Simulation summary

tetragonal Zr4O5N2 [I4cm, tetragonal], at 600 K by DFT-r2SCAN => lattice thermal conductivity (a) 3.7 W/(m K), lattice thermal conductivity (b) 3.7 W/(m K), lattice thermal conductivity (c) 4.0 W/(m K)
antarcticite (CaCl2·6H2O) by r2SCAN+rVV10 and r2SCAN => largest shear thickness coupling k2 0.2 %, largest clamped film e31f 0.06 C/m², largest harvesting figure 0.06 GPa